{"compound": "ordered In0.25Al0.75As", "space_group": "P-43m", "system": "Ge substituting for As, alloy with ordered site occupancies", "method": "HSE06 hybrid DFT", "shortest Ge–Al bond length, q = +1 [Å]": 2.48, "displacement of Ge from the lattice site in charge state +1 [Å]": 0.29, "shortest Ge–Al bond length, q = 0 [Å]": 2.47, "displacement of Ge from the lattice site in charge state 0 [Å]": 0.11}
{"compound": "InAl3P4", "space_group": "P-43m", "system": "Ge on P's site, an ordered alloy", "method": "HSE06 hybrid DFT", "shortest Ge–Al bond length, q = +1 [Å]": 2.47, "displacement of Ge from the lattice site in charge state +1 [Å]": 0.27, "shortest Ge–Al bond length, q = 0 [Å]": 2.44, "displacement of Ge from the lattice site in charge state 0 [Å]": 0.11, "shortest Ge–Al bond length, q = -1 [Å]": 2.41, "displacement of Ge from the lattice site in charge state -1 [Å]": 0.04}